Calculated properties

According to r²SCAN+rVV10//rev-vdW-DF2, the surface reaction SiHF* → SiH* + F* on the Si-terminated PtSi(011) surface (axes b < a < c) (remark: not checked against measurements) has a reaction energy (each species adsorbed separately) of -0.51 eV.

At the HSE06 on r²SCAN geometries level, an In atom (bonded to 6 O; 3.38 Å from the defect) at interstitial H (charge -1; as a hydroxyl; nearest metals Ga at 2.3 Å, In at 2.4 Å, Zn at 2.7 Å, In at 2.7 Å and Zn at 2.8 Å) in amorphous oxide with a metal composition of In:Ga:Zn = 2:1:2 (remark: such values missed their lab check, which had only other elements; a learned potential made the glass; it may ionize in a larger cell; metals trap two of the electrons, and in HSE06 such forms are almost never as stable as charge +1) shows a quadrupole coupling C_Q of ¹¹⁵In of 154 MHz.

According to r²SCAN-D4/SMD//B3LYP-D4, the aqueous cleavage of the Si-N bond of Si(OH)3-NH2 (a cluster model of silicon nitride) by F⁻ with NH4⁺ (3 further explicit waters, etchant at 1 mol/L, its parts already together, associative path) (remark: this method missed its lab check) has a Gibbs energy of the reactant complex relative to the separated reactants (25 °C) of 9.8 kJ/mol, a Gibbs energy of the first transition state relative to the separated reactants (Si-F forms and H transfer, 25 °C) of 29.9 kJ/mol, a Gibbs energy of the intermediate relative to the separated reactants (adduct, 25 °C) of -20.5 kJ/mol, a Gibbs energy of the second transition state relative to the separated reactants (Si-N breaks, 25 °C) of -8.6 kJ/mol and a Gibbs energy of the product complex relative to the separated reactants (25 °C) of -32.3 kJ/mol.

At the r²SCAN+rVV10 level, TaCl5 adsorbed on Ir(111), with a quarter layer of O in fcc hollows (2×2) (coverage 0.98 per nm², intact) (remark: at best metastable, as a reacted form is lower in r2SCAN+rVV10; a bond of the surface opens) shows a deformation energy of the surface of 1.99 eV, a deformation energy of the adsorbate of 2.42 eV, an interaction energy of the deformed adsorbate and surface of -7.26 eV, a nonlocal dispersion term of the adsorption energy of -0.72 eV, a zero-point energy change on adsorption of 0.02 eV and a highest harmonic wavenumber of the adsorbate of 394 cm-1.

At the DFT-r2SCAN level, Sn on the In site in IGZO (space group R3m) shows a distance from the Sn atom to its nearest neighbour, O (charge +1) of 2.10 Å and a displacement of the Sn atom from the lattice site (charge +1) of 0.01 Å.

At the r²SCAN+rVV10 level, one Au atom on free-standing graphene with a divacancy whose 4 rim atoms are replaced by N (where it lands) (remark: this method missed its lab check) shows a distance from the sheet's mid-plane of 0.00 Å.

At the DFT-r2SCAN level, an O atom (bonded to 4 Ga; 2.34 Å from the defect) at an O vacancy (charge 0; the missing O was bonded to 3 Ga; nearest metals Ga at 1.3 Å, Ga at 1.7 Å, Ga at 2.4 Å, Ga at 3.3 Å and Ga at 3.7 Å) in amorphous Ga2O3 (remark: such values missed their lab check; a learned potential made the glass) shows a quadrupole coupling C_Q of ¹⁷O of -1.97 MHz and a field-gradient asymmetry η of 0.47.

At the rev-vdW-DF2 on r²SCAN+rVV10 geometries level, the reaction Si-Si + HF → Si-F + H-Si of one molecule with one Si-Si bond in hydrogenated amorphous silicon carbide (SiC:H) with 42% H (modelled as Si40C44H60) (lowest found in a search over such bonds) (remark: barely checked against measurements; the glass is a bond-switching model; probably about 0.2 eV too low, to judge by coupled cluster on molecules) shows a transition-state energy (relative to the free gas and the empty glass) of 0.70 eV.

At the optB88-vdW//rev-vdW-DF2 level, the TiSi2(131) surface step SiFI(ad) → SiI(ad) + F(ad) (Strukturbericht C54, Si/Ti-terminated, cell edges a < b < c) (remark: not checked against measurements; the surface itself rearranges) shows a reaction energy (each species adsorbed separately) of -0.03 eV.

At the transition-state theory on rev-vdW-DF2//r²SCAN+rVV10 level, RuO4 adsorbed on a full inhibitor layer of N,N-dimethylaniline (bound by PhNMe2 → C8H10N* + ½ H2; 1.9 per nm²), less one molecule per cell, on clean (0001) facet of Ru (surface cell area 1.57 nm²) (remark: not checked against measurements; with estimated vibrations) shows a Arrhenius activation energy of molecular desorption (250 °C) of 4.14 eV, a log10 of the rate constant of molecular desorption in s⁻¹ (150 °C) of -31.6, a log10 of the rate constant of molecular desorption in s⁻¹ (250 °C) of -22.2 and a log10 of the rate constant of molecular desorption in s⁻¹ (350 °C) of -15.8.

According to ωB97M-V//ωB97X-D3(BJ), the gas-phase dissociation ZnCl(hmds)⁺ → ZnCl⁺ + hmds (hmds: bis(trimethylsilyl)amido) (remark: not checked against measurements) has a dissociation energy at 0 K of 4.51 eV.

At the r²SCAN ΔSCF on r²SCAN+rVV10 geometries level, a Si atom (in C4H11NSi; bonded to H and N, and to O of the surface) of the adsorbed product of the step O-SiH2(NEt2)* + H → O-SiH(NEt2)* + H2 (earlier: SiH2(NEt2)2 binds at O-H and loses NEt2 as HNEt2) on α-cristobalite SiO2(101) with 4.9 single silanols per nm² (coverage 0.61 per nm²) (remark: its lab check passed, but had no case like this; the product may have lower forms) shows a core-level Si 2p3/2 binding energy (from the vacuum level of the adsorbate-free surface, calibrated to one measured line) of 107.06 eV, a core-level Si 2p3/2 binding-energy shift (relative to the substrate's own line) of -1.58 eV, an initial-state part of the Si 2p3/2 shift (relative to the substrate's own line) of -1.00 eV and a final-state (screening) part of the Si 2p3/2 shift (relative to the substrate's own line) of -0.58 eV.

According to ωB97M(2)//PBE0-D3(BJ), the gas-phase reaction Ti(OtBu)4 → Ti(OtBu)3 + OtBu (remark: not checked against measurements) has a bond dissociation enthalpy at 298 K of 417.2 kJ/mol.

According to RPBE//rev-vdW-DF2, the reaction CH2NCH2* + O* → CH2NCH* + OH* on the Cu(111) surface (remark: not checked against measurements) has a reaction energy (each species adsorbed separately) of -0.04 eV.

At the PBEsol on rescaled r²SCAN geometries level, F at a vacancy trap on the Ta sublattice of tantalum(IV) carbide (space group Fm-3m) (remark: not checked against measurements) shows a log10 of the vacancies per host atom needed to trap half of the F (100 °C) of -48.3, a log10 of the vacancies per host atom needed to trap half of the F (400 °C) of -27.1 and a log10 of the vacancies per host atom needed to trap half of the F (800 °C) of -17.2.

At the ωB97M-V/C-PCM//B3LYP-D4 level, the reaction of GeH2(SiH3)–OH (model compound for SiGe) with HF and the H3O⁺ ion that cleaves the Ge–O linkage in water (associative route in 1 M pre-associated etchant with 3 extra explicit solvent waters) (remark: this method missed its lab check; no saddle was found, so a constrained structure stands in for it) shows a Gibbs energy of the first transition state relative to the separated reactants (Ge-F forms and H transfer, 25 °C) of 28.6 kJ/mol and a Gibbs energy of the second transition state relative to the separated reactants (Ge-O breaks, 25 °C) of 14.6 kJ/mol.